First-principles data

1. palladium tin sulfide Pd<sub>2</sub>SnS<sub>12</sub> [P1, No. 1]: r2SCAN+rVV10 enthalpy of formation -0.19 eV per atom
2. TiSiOF<sub>6</sub> [R3c, No. 161]: r2SCAN+rVV10 enthalpy of formation -3.46 eV per atom
3. cesium iron molybdenum oxide CsFeMoO<sub>5</sub> [P2<sub>1</sub>2<sub>1</sub>2<sub>1</sub>, No. 19]: r2SCAN enthalpy of formation -2.02 eV per atom
4. P2Se5 [P-1], no spin: r2SCAN+rVV10 enthalpy of formation -0.01 eV per atom
5. MnCr2O8 [P-3]: r2SCAN+U+rVV10 enthalpy of formation -1.54 eV per atom
6. CuFeSe2 [I-42d]: r2SCAN enthalpy of formation -0.36 eV per atom
7. scandium aluminum chromium nitride Sc<sub>3</sub>AlCrN<sub>5</sub> [Cm, No. 8]: r2SCAN enthalpy of formation -1.77 eV per atom
8. strontium magnesium oxide SrMg<sub>4</sub>O<sub>5</sub> [P2<sub>1</sub>/m, No. 11]: r2SCAN enthalpy of formation -2.86 eV per atom
9. Fe<sub>9</sub>Si<sub>3</sub>O<sub>16</sub> [R3m, No. 160]: r2SCAN enthalpy of formation -1.93 eV per atom
10. InGeTe [R-3m, No. 166]: r2SCAN+rVV10 enthalpy of formation -0.25 eV per atom
11. praseodymium cobalt oxide PrCoO<sub>3</sub> [R-3c, No. 167]: r2SCAN+U enthalpy of formation -2.48 eV per atom
12. technetium osmium boride TcOsB<sub>4</sub> [P-6m2, No. 187]: r2SCAN enthalpy of formation -0.39 eV per atom
13. manganese germanide MnGe<sub>2</sub> [I4/mcm, No. 140]: r2SCAN enthalpy of formation 0.07 eV per atom
14. Nb5CrC5 [Cm]: r2SCAN enthalpy of formation -0.54 eV per atom
15. gallium aluminum oxide GaAl<sub>3</sub>O<sub>6</sub> [P-1, No. 2]: r2SCAN+rVV10 enthalpy of formation -3.04 eV per atom
16. VSbP [P2, No. 3]: r2SCAN+rVV10 enthalpy of formation -0.50 eV per atom